Calculations on Cd₆Zn₂S₃Se₅ (space group Cm) with r2SCAN yield an effective mass of electrons of 0.12 m0.
With LDA, we obtain for a 2D form of antimony sulfide (space group R3̄m) (layer count 1) an electron affinity (EA) of 5.16 eV.
With PET-OMAD-S+D3(BJ) (machine-learned potential), we obtain for ZnMgI₄ (space group P2/m) a K_0 of 27 GPa.
With HSE06@PBE, we obtain for the (001) surface of Zr₂MgO₅ (space group Cmcm) (film thickness 5.2 Å) a theoretical minimum direct band gap of 5.342 eV.
Calculations on the (112̄0) surface of Ga₄InSb₅ (space group R3m) (film thickness 6.7 Å) with PBE yield an ionization potential (IP) of 4.60 eV.
Calculations on NaKRb₂S₆ (space group Cm) with revTPSS yield an effective mass of electrons of 0.60 m0.
With revPBE, we obtain for the (11-20) surface of In2PAs (space group P3m1) (8.4 Å film) a theoretical minimum direct band gap of 1.490 eV.
With PBEsol, we obtain for a neutral antimony-on-arsenic antisite (SbAs) in Zn₂Na₂AsSb (space group P4mm) (calculated in a cell of 24 atoms) a density of electronic states g(E) within roughly 0.4 eV on either side of the Fermi level of 0.079 states/eV per atom.
With WC, we obtain for Ti₂TaGe₂Si₄ (space group P2) (remark: doubtful: it includes the strain energy of another functional's geometry) a ΔH_f of -0.54 eV per atom.
With LDA, we obtain for the (0001) surface of Pt2Si3 (space group P63/mmc) (6.1 Å film) a work function of 4.47 eV.
Calculations on the (010) surface of PtCoSi₂ (space group Pmc2₁) (film thickness 5.9 Å) with r2SCAN yield a density of electronic states g(E) within roughly 0.2 eV on either side of the Fermi level of 0.448 states/eV per atom.
Calculations on GaAl₂InO₆ (space group R3) with SevenNet-l3i5 (machine-learned potential) yield a K_0 of 196 GPa.